Experiment gives unstrained MoS2 (3R, R3m) a density of 5.0098 g/cm³ (single crystal). Experiment gives unstrained MoS2 (molybdenite-3R, R3m) a = 3.16, c = 18.45 Å. Calculations on rhombohedral molybdenum disulfide (uniaxially strained by -2% along [1-100]) with HSE06+D3 yield a cell parameter a of 3.093 Å, a crystal density of 5.081 g/cm^3, a mean distance to the closest neighbouring atom of 2.365 Å, a shortest bond length from Mo to its first coordination sphere of 2.365 Å, a longest Mo–neighbour distance in the first coordination sphere of 2.382 Å and an average transverse strain of 0.451 %.
Calculations on tetragonal SrBe2PAs (I4mm) with HSE06 yield a ΔHf of -0.8 eV/atom.
With GFN1-xTB (tight binding), we obtain for Al4PAs2Sb (I-42m) (+3% uniaxial strain along [100]) a strain energy per atom of 3.344 meV/atom and a σ (uniaxial, tension positive) of 1.685 GPa.
Calculations on rhombohedral CaB2GeO6 (R-3) with r2SCAN yield a CBM effective mass of 1.31 m0.